Calculated properties

We ran rev-vdW-DF2 on W(CH3)6 on N(CH3)2-precovered (3.2 nm⁻²) Si-terminated tetragonal WSi2(112) (slab cell with a surface area of 1.24 nm²) (remark: this method missed its lab check on clean surfaces) and found that its adsorption energy, with more negative values meaning stronger binding is -0.60 eV and its ΔΔE_ads vs. clean surface (positive = weaker binding) is -0.01 eV.

We ran HISS on oxygen-vacancy–nitrogen complex near the interface of an amorphous La2O3 film on amorphous SiO2 (a-La2O3 side of interface 1, d = 1.8 Å) (remark: one site in one model; the defect moves or rebonds away from this site; a lower structure may be missing; the passivant doesn't stay bonded at the defect; includes a wider rearrangement of the stack; an unsure charge correction; its depth differs with its charge; not checked against measurements) and found that its binding energy of N relative to a free N atom (positive if bound), Fermi level at midgap of amorphous La2O3 is 2.50 eV.

When gaseous ZrCpCl2 (name: dichloro(cyclopentadienyl)zirconium) is calculated with G0W0@ωB97X-D3(BJ)//ωB97X-D3(BJ) (remark: not checked against measurements), the binding energy of occupied level 1, counted from the highest, with levels of like energy grouped is 7.0 eV, the binding energy of occupied level 2, counted from the highest, with levels of like energy grouped is 9.7 eV, the binding energy of occupied level 3, counted from the highest, with levels of like energy grouped is 10.0 eV, the binding energy of occupied level 4, counted from the highest, with levels of like energy grouped is 11.5 eV, the binding energy of occupied level 5, counted from the highest, with levels of like energy grouped is 11.7 eV and the binding energy of occupied level 6, counted from the highest, with levels of like energy grouped is 12.3 eV.

We ran ωB97M-V/SMD//B3LYP-D4 on the Si–N bond-breaking reaction in the etching of SiCN by aqueous OH⁻ with N(CH3)4⁺, modeled by the Si(CH2SiH3)(OH)2-NHSiH3 cluster (associative mechanism, 3 additional explicit waters, preformed etchant complex at 1 mol/L) (remark: this method missed its lab check) and found that its electronic energy of the reactant complex relative to the isolated reactants is -82.9 kJ/mol, its electronic energy of the first transition state (Si-O bond formation) relative to the separated reactants is -31.8 kJ/mol, its electronic energy of intermediate 1 (adduct) referenced to the infinitely separated reactants is -64.1 kJ/mol, its ΔE_elec of the H-transfer transition state TS2 vs. separated reactants is -23.1 kJ/mol, its electronic energy change on forming the second intermediate (an adduct) from the isolated reactants is -35.0 kJ/mol and its E_elec(TS3, Si–N cleavage) − ΣE_elec(isolated reactants) is -31.9 kJ/mol.

We ran harmonic transition-state theory on r²SCAN+rVV10//rev-vdW-DF2 on the reaction Hf(CH3O)(MeCp)(CH3)* → Hf(MeCp)(CH3)* + CH3O* on Si-terminated HfSi(210) (axes b < c < a) (remark: the same calculation in rev-vdW-DF2 missed its lab check on barriers) and found that its lg(k_fwd/s⁻¹) at 200 °C is -2.2, its lg(k_fwd/s⁻¹) at 300 °C is 0.4, its lg(k_fwd/s⁻¹) at 400 °C is 2.3 and its lg(k_rev/s⁻¹) at 300 °C, site-normalised, unit coverages is 5.4.

When interstitial H in the near-interface region of the Al2SiO5/GaN(0001) system (Ga-polar (0001) GaN/Al2SiO5 interface #1, site 1.8 Å into GaN, 1-fold coordinated to N at q = +1, 1-fold to Ga at q = -1) is calculated with HSE06 (remark: one site in one model; shallow levels aren't counted; its depth differs with its charge), the most stable defect charge state with the Fermi energy at the valence-band maximum of GaN is 1 e and the stable defect charge state at EF = EC of GaN is -1 e.

When the band of the C-H stretch of CH bonded to two C and Mg (5 modes per cell) at the reacting site after the step O-SiMe3* + MgCp2 → O-Mg(C5H5)* + Si(C5H5)Me3 (earlier: SiMe3(NMe2) binds at O-H and loses NMe2 as HNMe2) on (101)-oriented alpha-cristobalite SiO2 with 4.9 Q3 Si-OH surface sites per nm² (1.6 nm² per periodic cell) is calculated with r²SCAN+rVV10 (remark: the product may have lower forms), the average interatomic distance in the bonds that stretch is 1.082 Å and the bond-parallel Cartesian force constant k∥ between the two bonded atoms is 33.2 eV/Å².

We ran r2SCAN on an O atom (bonded to 1 In, 1 Ga and 1 Zn; 2.54 Å from the defect) at interstitial H (charge -1; as a hydroxyl; nearest metals Zn at 2.3 Å, Zn at 2.5 Å, Ga at 2.6 Å, Ga at 2.6 Å and Zn at 2.7 Å) in amorphous In-Ga-Zn-O (In:Ga:Zn = 1:3:6) (remark: not checked against measurements; a learned potential made the glass; it may ionize in a larger cell; metals trap two of the electrons, and in HSE06 such forms are almost never as stable as charge +1; without the cell's charged background, about 0.2 eV higher per unit of positive charge; with the core hole its sign may differ) and found that its O 1s binding energy shift without final-state effects, relative to the O average in the defect-free film is -0.10 eV and its initial-state oxygen 1s core-electron binding energy minus that of the same atom without the defect is -0.01 eV.

We ran LAK ΔSCF on r²SCAN geometries on a metal with a share of the trapped electrons at an O vacancy holding one H (charge -1; with two electrons trapped on metals) in amorphous In-Ga-Zn-O (In:Ga:Zn = 5:1:3) (remark: not checked against measurements; a learned potential made the glass; without the cell's charged background, about 0.2 eV higher per unit of positive charge; most sites may ionize in a larger cell; most sites are probably less stable than at charge +1) and found that its mean Ga 2p core-level binding-energy shift over 4 Ga sites (relative to the Ga mean in the defect-free film) is -0.41 eV, its Ga 2p binding energy minus its mean value in the defect-free film (minimum over 4 Ga sites) is -0.82 eV, its highest Ga 2p core-level shift among 4 Ga sites, relative to the mean Ga 2p binding energy of the defect-free film is -0.15 eV, its mean In 3d core-level binding-energy shift over 30 In sites (relative to the In mean in the defect-free film) is -0.36 eV, its In 3d binding energy minus its mean value in the defect-free film (minimum over 30 In sites) is -0.70 eV and its highest In 3d core-level shift among 30 In sites, relative to the mean In 3d binding energy of the defect-free film is 0.03 eV.

We ran HSE06 on Ir on Al's site in wurtzite AlN (P63mc) (charge +1, spin 1/2, about C1 symmetry, nucleus: N with 3 Al at 1.87 to 1.92 Å and 1 Ir at 1.97 Å, 1.97 Å from the atom with the most spin) and found that its principal component of A(¹⁴N) with the smallest absolute value is 2.83 MHz, its ¹⁴N A-tensor eigenvalue of intermediate magnitude is 4.15 MHz, its A(¹⁴N) principal value (largest in magnitude) is 23.1 MHz and its core-polarization correction to the ¹⁴N Fermi-contact hyperfine coupling is -5.21 MHz.

When a C atom (bonded to 3 H and N; one of 8 alike) of intact adsorbed Hf(NMe2)4 on hydroxylated m-HfO2(-111) with 2.3 terminal OH, 2.3 bridging OH and 2.3 H2O per nm² (adsorbate coverage of 0.76 per nm²) is calculated with r²SCAN ΔSCF on r²SCAN+rVV10 geometries (remark: not checked against measurements; at best metastable, as a reacted form is lower; a bond of the surface opens), the core-level shift of C 1s, referenced to C bonded to 3 H and N in isolated Hf(NMe2)4, mean of 8 such atoms is -0.85 eV, the initial state contribution to the C 1s XPS shift relative to C bonded to 3 H and N in Hf(NMe2)4 vapour, mean of 8 such atoms is 0.24 eV and the C 1s core-level shift, final-state (screening) term, referenced to the average over 8 C bound to 3 H and N in gaseous TDMAH is -1.09 eV.

When the gas-phase dissociative ionization e⁻ + ZrH(vinyl)3 → ZrH(vinyl)2 + C2H3⁺ + 2 e⁻ is calculated with PBE0-D3(BJ)//ωB97X-D3(BJ) (remark: not checked against measurements), the 0 K thermochemical threshold energy is 12.07 eV.

When a hexagonal wurtzite ZnO(0001) slab between the Zr-terminated (111) surfaces of two ZrN electrodes shorted together (8-cation-layer monodomain film, rock-salt ZrN electrodes strained to match it) is calculated with HSE06 band edges on the r²SCAN+rVV10 line-up (remark: this method missed its lab check; an interface reacted; sensitive to the k-mesh; a band edge is near the Fermi level in r2SCAN+rVV10, so carriers may spill into the film), the n-type Schottky barrier with polarisation pointing away from the interface is 0.36 eV, the electron Schottky barrier height with polarization pointing toward the interface is 0.32 eV, the hole barrier height for polarization directed away from the interface is 2.19 eV and the Schottky barrier for holes ΦBp (P toward the contact) is 2.23 eV.

When Pb incorporated on the Mg sublattice in B1 magnesium monoxide ([defect] = 1×10²⁰ cm⁻³, q = +2, ignoring scattering from mobile carriers) is calculated with PBEsol (partly with r²SCAN force constants) + T-matrix and Boltzmann transport (remark: the same calculation in r2SCAN missed its lab check on dopants that give free carriers; the defect's scattering is probably a little low), the 300 K lattice thermal conductivity with phonon MFPs boundary-limited to 20 nm is 15.6 W/m·K, the 300 K lattice thermal conductivity with phonon MFPs boundary-limited to 100 nm is 22.8 W/m·K and the 300 K lattice thermal conductivity with phonon MFPs boundary-limited to 1000 nm is 28.3 W/m·K.

When a Cl atom (in Cl3MoO; bonded to Mo; one of 2 alike) of reacted MoOCl4 (split into Cl3MoO (on Ir and O) and Cl (on Ir)) on Ir(111), with a quarter layer of O in fcc hollows (2×2) (coverage 0.98 per nm²) is calculated with r²SCAN ΔSCF on r²SCAN+rVV10 geometries (remark: its lab check passed, but had no case like this; other products may be lower), the Cl 2p3/2 binding energy (referenced to the Fermi level, calibrated to one measured line) is 197.80 eV.

When an extra Ca atom in amorphous Si2N2O (charge 0, mean over cells) is calculated with r²SCAN+rVV10 on r²SCAN geometries (remark: not checked against measurements; a learned potential made the glass; the guest binds to a flaw of the glass in some cells; a lower path may be missing; the glass settles at the lowest site, which raises the barrier), the energy barrier to migrate 10 Å from the most stable site is 3.59 eV.

When Al on Si's site next to C on N's site in Si2N2O (Cmc21) (charge 0, atom: Al with 1 O at 1.69 Å, 2 N at 1.81 to 1.83 Å and 1 C at 1.96 Å, part of the defect) is calculated with r²SCAN ΔSCF (remark: such values missed their lab check, which had only other elements; less sure, as charge may have moved towards the hole), the Al 2p BE shift referenced to the aluminum-on-silicon defect with charge -1 is 0.55 eV and the Al 2p XPS shift due to final-state effects (referenced to aluminum substituting for silicon in the -1 charge state) is -0.19 eV.

When I loss from SiH2I2* to give SiH2I* and I* on the Si-terminated (110) facet of Mo3Si already carrying 7.4 Br adatoms per nm² (slab cell with a surface area of 1.35 nm²) is calculated with optB88-vdW//rev-vdW-DF2 (remark: the same calculation in rev-vdW-DF2 missed its lab check on clean surfaces' barriers; the layer rearranges into a higher form than its reference, and a lower one may exist), the transition-state energy relative to the adsorbed reactant is 1.79 eV and the Ea,rev (from separately adsorbed products) is 0.53 eV.

We ran transition-state theory on rev-vdW-DF2//r²SCAN+rVV10 on the ligand transfer F* + HfCl4 → Cl* + HfFCl3, which hands Cl to a top Zn atom (originally bonded to 4 F and 1 O) on fluorinated (10-10) facet of wurtzite-phase ZnO carrying 11.9 F per square nanometre (1.34 nm² slab cell) (remark: r2SCAN+rVV10 missed its lab check on barriers; a higher saddle may lie on the way; the products lie above the transition state; the saddle may be that of another motion; the surface is metastable, as it has a lower form) and found that its log10 of the unimolecular rate constant in s⁻¹ at 150 °C, adsorbed state to transition state is 8.2, its log10 of the unimolecular rate constant in s⁻¹ at 250 °C, adsorbed state to transition state is 9.1 and its log10 of the unimolecular rate constant in s⁻¹ at 350 °C, adsorbed state to transition state is 9.7.

When H_i in a-In-Ga-O (In:Ga = 3:1) (number of atoms: 180, sample index: 4) is calculated with HSE06 + transition-state theory with r²SCAN prefactors (remark: a learned potential made the glass; the activation energy is too high, to judge by measurements; corrected for the glass's own relaxation), the Arrhenius pre-exponential of the diffusivity as log10(D0 in cm²/s), q = +1, T = 100–400 °C is -2.0.

When an ordered monolayer of the thiol C12H23F3S (R-SH → RS* + ½ H2, R = 12,12,12-trifluorododecyl) on bare Ag(111) surface is calculated with rev-vdW-DF2 (remark: not checked against measurements; without the metal adatoms that real thiolates bind; a small difference, which magnifies errors), the reaction energy ΔEr per molecule inserted into the monolayer (from 3.47 to 3.97 molecules/nm², negative if downhill) is -1.3 eV and the reaction energy ΔEr per molecule inserted into the monolayer (from 3.97 to 4.63 molecules/nm², negative if downhill) is -1.8 eV.

When the etch step *RhBr2 + *Br → RhBr3(g) (the Rh is an adatom, and takes Br from the terrace) on Rh(111) with 4.0×10¹⁴ Br/cm² on its terrace (0.99 nm² slab cell) is calculated with rev-vdW-DF2//r²SCAN+rVV10 (remark: not checked against measurements; its electronic state is in doubt; r2SCAN+rVV10's magnetism here may be an artefact), the reaction energy to the adsorbed products, before desorption is -0.06 eV.

When aluminium antimonide (AlSb) (F-43m, No. 216) (under (111)[11-2] shear, all other stress components relaxed) is calculated with PBEsol (remark: the same calculation in r2SCAN missed its lab check), the theoretical shear strength at the first true-stress peak is 3.22 GPa.

When an In atom (bonded to 4 O; 3.24 Å from the defect) at an O vacancy (charge +2; the missing O was bonded to 3 In; nearest metals In at 2.3 Å, In at 2.5 Å, In at 2.8 Å, In at 3.2 Å and In at 3.2 Å) in amorphous indium-zinc oxide (5:1 In:Zn) is calculated with r2SCAN (remark: not checked against measurements; a learned potential made the glass; without the cell's charged background, about 0.2 eV higher per unit of positive charge; with the core hole its sign may differ), the In 1s binding energy shift without final-state effects, relative to the In average in the defect-free film is 0.85 eV and the initial-state indium 1s core-electron binding energy minus that of the same atom without the defect is 0.24 eV.